DFT results

| compound | symmetry | case | functional | result |
|---|---|---|---|---|
| Sc₃Ge₄ | Cmcm | - | r2SCAN, harmonic | lowest optical phonon at Γ (negative if imaginary) by r2SCAN 65 cm⁻¹; highest phonon at Γ without the LO shift by r2SCAN 276 cm⁻¹; lowest phonon among the waves that double the cell (negative if imaginary) by r2SCAN -30 cm⁻¹; most imaginary phonon (negative, or 0 if there is none) by r2SCAN -30 cm⁻¹; top of the phonon spectrum by r2SCAN 276 cm⁻¹ |
| Rb₂PdCl₃F | Amm2 | - | r2SCAN, harmonic | lowest optical phonon at Γ (negative if imaginary) by r2SCAN 68 cm⁻¹; highest phonon at Γ without the LO shift by r2SCAN 432 cm⁻¹; lowest phonon among the waves that double the cell (negative if imaginary) by r2SCAN 18 cm⁻¹; most imaginary phonon (negative, or 0 if there is none) by r2SCAN 0 cm⁻¹; top of the phonon spectrum by r2SCAN 452 cm⁻¹; mean phonon frequency by r2SCAN 152 cm⁻¹ |
| Bi₂OSe₂ | P4/nmm | - | r2SCAN+rVV10, harmonic | lowest optical phonon at Γ (negative if imaginary) by r2SCAN 16 cm⁻¹; highest phonon at Γ without the LO shift by r2SCAN 439 cm⁻¹; lowest phonon among the waves that double the cell (negative if imaginary) by r2SCAN 9 cm⁻¹; most imaginary phonon (negative, or 0 if there is none) by r2SCAN 0 cm⁻¹; top of the phonon spectrum by r2SCAN 480 cm⁻¹; mean phonon frequency by r2SCAN 146 cm⁻¹ |
| Hg4TeSeS2 | I-42m | - | r2SCAN+rVV10, harmonic | lowest optical phonon at Γ (negative if imaginary) by r2SCAN 10 cm⁻¹; highest phonon at Γ without the LO shift by r2SCAN 255 cm⁻¹; lowest phonon among the waves that double the cell (negative if imaginary) by r2SCAN -10 cm⁻¹; most imaginary phonon (negative, or 0 if there is none) by r2SCAN -10 cm⁻¹; top of the phonon spectrum by r2SCAN 261 cm⁻¹ |
| Sr5Ir6O18 | Im-3 | - | r2SCAN, harmonic | lowest optical phonon at Γ (negative if imaginary) by r2SCAN -82 cm⁻¹; highest phonon at Γ without the LO shift by r2SCAN 692 cm⁻¹; lowest phonon among the waves that double the cell (negative if imaginary) by r2SCAN -79 cm⁻¹; most imaginary phonon (negative, or 0 if there is none) by r2SCAN -82 cm⁻¹; top of the phonon spectrum by r2SCAN 692 cm⁻¹ |
| Zr₄GaC₃ | P6₃/mmc | at: M | r2SCAN, harmonic | lowest optical phonon at Γ (negative if imaginary) by r2SCAN 47 cm⁻¹; highest phonon at Γ without the LO shift by r2SCAN 626 cm⁻¹; lowest phonon among the waves that double the cell (negative if imaginary) by r2SCAN -7 cm⁻¹; top of the phonon spectrum by r2SCAN 644 cm⁻¹; lowest phonon at M (negative if imaginary) by r2SCAN -7 cm⁻¹ |
| ordered Mg₀.₄Cd₀.₂Zn₀.₄Te | I4̄m2 | - | r2SCAN+rVV10, harmonic | lowest optical phonon at Γ (negative if imaginary) by r2SCAN 33 cm⁻¹; highest phonon at Γ without the LO shift by r2SCAN 300 cm⁻¹; lowest phonon among the waves that double the cell (negative if imaginary) by r2SCAN 19 cm⁻¹; top of the phonon spectrum by r2SCAN 302 cm⁻¹; mean phonon frequency by r2SCAN 135 cm⁻¹; ratio of the lowest phonon gap's upper edge to its lower (1 if there is no gap) by r2SCAN 1.05 |
| ordered CdTe₀.₂₅S₀.₇₅ | I4̄2m | - | r2SCAN+rVV10, harmonic | lowest optical phonon at Γ (negative if imaginary) by r2SCAN 44 cm⁻¹; highest phonon at Γ without the LO shift by r2SCAN 282 cm⁻¹; lowest phonon among the waves that double the cell (negative if imaginary) by r2SCAN 33 cm⁻¹; most imaginary phonon (negative, or 0 if there is none) by r2SCAN 0 cm⁻¹; top of the phonon spectrum by r2SCAN 293 cm⁻¹; mean phonon frequency by r2SCAN 155 cm⁻¹ |